First-principles data

[LC-ωPBE-D3(BJ)/SMD//B3LYP-D4] the aqueous cleavage of the Si-O bond of Si(CH(CH3)2)(OH)2-OSiH3 (a cluster model of a low-k film or a silane's monolayer) by water (helped by H3PO4), 3 further explicit waters, etchant at 1 mol/L, associative path (remark: this method missed its lab check): maximum Gibbs energy rise from the reactants or any minimum to a later transition state at 25 °C = 99.5 kJ/mol, common logarithm of the transition-state theory (TST) rate per bond per second in 1 molar etchant at 25 °C = -4.6
[PBE0-D3(BJ)/SMD//B3LYP-D4] Si-N bond breaking by OH⁻(aq) in SiCN modeled as a Si(OH)3-N(CH3)2 cluster, 3 additional explicit H₂O, etchant at 1 mol L⁻¹, alternative pathway (direct, no adduct) rather than the lowest found (remark: this method missed its lab check; ωB97M-V's Si-N barriers are far below those from measured etch rates): maximum Gibbs energy rise from the reactants or any minimum to a later transition state at 25 °C = 64.5 kJ/mol
[DLPNO-CCSD(T)/CBS//B3LYP-D4 plus ωB97M-V/SMD solvation] the aqueous oxidation of the Si-Si bond of SiH(OH)2-SiH3 (a cluster model of silicon) by H2O2, 3 further explicit waters, etchant at 1 mol/L, multistep oxidation (remark: this method missed its lab check): maximum Gibbs energy rise from the reactants or any minimum to a later transition state at 25 °C = 95.5 kJ/mol, common logarithm of the transition-state theory (TST) rate per bond per second in 1 molar etchant at 25 °C = -3.9
[ωB97M-V/SMD//B3LYP-D4] aqueous cleavage of the Si-O bond of Si(OH)2-O in the ring Si(OH)2O(SiH2O)3 (a cluster model of SiO2) by HF2⁻, microsolvated by 3 extra waters, 1 mol/L etchant, associative route (remark: this method missed its lab check): maximum Gibbs energy rise from the reactants or any minimum to a later transition state at 25 °C = 38.6 kJ/mol, common logarithm of the transition-state theory (TST) rate per bond per second in 1 molar etchant at 25 °C = 6.0, decimal logarithm of the second-order Eyring rate coefficient per bond in dm³ mol⁻¹ s⁻¹ at 25 °C and infinite dilution = 6.0
[ωB97M-V/C-PCM//B3LYP-D4] aqueous cleavage of the Si-Cl bond of Si(OSiH3)3-Cl (a cluster model of SiO2 with leftover Cl) by F⁻, microsolvated by 3 extra waters, 1 mol/L etchant, associative route (remark: this method missed its lab check; rough, as its top isn't a saddle): maximum Gibbs energy rise from the reactants or any minimum to a later transition state at 25 °C = 49.6 kJ/mol, common logarithm of the transition-state theory (TST) rate per bond per second in 1 molar etchant at 25 °C = 4.1
[ωB97M-V/C-PCM//B3LYP-D4] the aqueous cleavage of the Ge-Si bond of Ge(SiH3)(OH)2-SiH3 (a cluster model of SiGe) by F⁻, 2 further explicit waters, etchant at 1 mol/L, an alternative to the lowest path found, direct path with no adduct (remark: this method missed its lab check; rough, as a constrained structure stands in for a saddle; ωB97M-V's barriers for Ge and SiGe are far above those from measured etch rates): maximum Gibbs energy rise from the reactants or any minimum to a later transition state at 25 °C = 98.5 kJ/mol
[LC-ωPBE-D3(BJ)/SMD//B3LYP-D4] the aqueous cleavage of the Ge-H bond of GeH(GeH3)2-H (a cluster model of germanium) by H2F3⁻, 3 further explicit waters, etchant at 1 mol/L, direct path with no adduct (remark: this method missed its lab check; ωB97M-V's barriers for Ge and SiGe are far above those from measured etch rates): maximum Gibbs energy rise from the reactants or any minimum to a later transition state at 25 °C = 141.5 kJ/mol, common logarithm of the transition-state theory (TST) rate per bond per second in 1 molar etchant at 25 °C = -12.0
[LC-ωPBE-D3(BJ)/SMD//B3LYP-D4] aqueous silicon–silicon bond oxidation in the SiF3–SiH3 cluster model of Si with peracetic acid as the oxidizer, microsolvated by 3 additional H2O, c(etchant) = 1 mol/L, oxidation in multiple steps (remark: this method missed its lab check): maximum Gibbs energy rise from the reactants or any minimum to a later transition state at 25 °C = 71.8 kJ/mol, common logarithm of the transition-state theory (TST) rate per bond per second in 1 molar etchant at 25 °C = 0.2
[LC-ωPBE-D3(BJ)/SMD//B3LYP-D4] the aqueous cleavage of the Ge-Si bond of GeH(GeH3)(SiH3)-SiH3 (a cluster model of SiGe) by F⁻, 3 further explicit waters, etchant at 1 mol/L, direct path with no adduct (remark: this method missed its lab check; ωB97M-V's barriers for Ge and SiGe are far above those from measured etch rates): maximum Gibbs energy rise from the reactants or any minimum to a later transition state at 25 °C = 193.8 kJ/mol, common logarithm of the transition-state theory (TST) rate per bond per second in 1 molar etchant at 25 °C = -21.2
[LC-ωPBE-D3(BJ)/SMD//B3LYP-D4] HF attack with Si–N bond breaking at the Si(NH2)2-NH site of a Si(NH2)2NH(SiH2NH) ring cluster representing silicon nitride in aqueous medium, microsolvated by 3 extra waters, 1 mol/L etchant, associative route (remark: this method missed its lab check; probably overstates the barrier, as another protonated group would leave first; ωB97M-V's Si-N barriers are far below those from measured etch rates): maximum Gibbs energy rise from the reactants or any minimum to a later transition state at 25 °C = 17.9 kJ/mol, common logarithm of the transition-state theory (TST) rate per bond per second in 1 molar etchant at 25 °C = 9.7
[ωB97M-V/SMD//B3LYP-D4] aqueous acid attack by H3O⁺ on cluster-modeled SiCN (Si(NH2)3-N(CH3)SiH3) with hydrolytic Si-N bond rupture, microsolvated by 3 extra waters, 1 mol/L etchant, associative route (remark: this method missed its lab check; probably overstates the barrier, as another protonated group would leave first; ωB97M-V's Si-N barriers are far below those from measured etch rates): maximum Gibbs energy rise from the reactants or any minimum to a later transition state at 25 °C = 69.6 kJ/mol, common logarithm of the transition-state theory (TST) rate per bond per second in 1 molar etchant at 25 °C = 0.6
[PBE0-D3(BJ)/SMD//B3LYP-D4] B-O bond-breaking step in the etching of borosilicate glass by aqueous F⁻ (cluster model B(OH)F-OSi(OH)3), microsolvated by 3 extra waters, 1 mol/L etchant, associative route (remark: this method missed its lab check; rough, as its top isn't a saddle): maximum Gibbs energy rise from the reactants or any minimum to a later transition state at 25 °C = 92.3 kJ/mol, common logarithm of the transition-state theory (TST) rate per bond per second in 1 molar etchant at 25 °C = -3.4
[ωB97M-V/SMD//B3LYP-D4] aqueous-phase silicon–nitrogen bond cleavage by H3PO4 in hydrogen-rich nitride or polysilazane modeled as the SiH3–NHSiH3 cluster, direct mechanism with no adduct intermediate, 3 additional explicit waters, etchant concentration 1 mol/L (remark: this method missed its lab check; ωB97M-V's Si-N barriers are far below those from measured etch rates): maximum Gibbs energy rise from the reactants or any minimum to a later transition state at 25 °C = 55.2 kJ/mol, common logarithm of the transition-state theory (TST) rate per bond per second in 1 molar etchant at 25 °C = 3.1, decimal logarithm of the second-order Eyring rate coefficient per bond in dm³ mol⁻¹ s⁻¹ at 25 °C and infinite dilution = 3.1
[ωB97M-V/C-PCM//B3LYP-D4] the aqueous cleavage of the Si-O bond of SiF2-O in the ring SiF2O(SiH2O)3 (a cluster model of SiO2) by HF, 3 further explicit waters, etchant at 1 mol/L, an alternative to the lowest path found, associative path (remark: this method missed its lab check): maximum Gibbs energy rise from the reactants or any minimum to a later transition state at 25 °C = 49.2 kJ/mol
[PBE0-D3(BJ)/SMD//B3LYP-D4] aqueous reaction of HF with Si(NH2)3–NH2 (a molecular model of silicon nitride) to cleave the Si–N linkage, explicit solvation by 3 further H2O, 1 mol dm⁻³ etchant, associative mechanism as an alternative to the lowest route found (remark: this method missed its lab check; ωB97M-V's Si-N barriers are far below those from measured etch rates): maximum Gibbs energy rise from the reactants or any minimum to a later transition state at 25 °C = 21.1 kJ/mol
[ωB97M-V/C-PCM//B3LYP-D4] breaking of the Hf-O bond in a cluster model of HfO2, Hf(OH)3-OHf(OH)3, on reaction with H2SO4 in the aqueous phase, extra explicit H2O: 3, etchant: 1 mol/L, preassociated, pathway: metal binds incoming ligand first (remark: this method missed its lab check; the metal has fewer neighbors than in many solids, so may react far more easily than its film; the metal may hold too few waters; ωB97M-V's barriers on metals are below measured ones; forms with a further bridge, which can be much lower, were left out): maximum Gibbs energy rise from the reactants or any minimum to a later transition state at 25 °C = 83.6 kJ/mol, log₁₀(k_TST/s⁻¹) per bond (25 °C, [preassociated etchant] = 1 M) = -1.9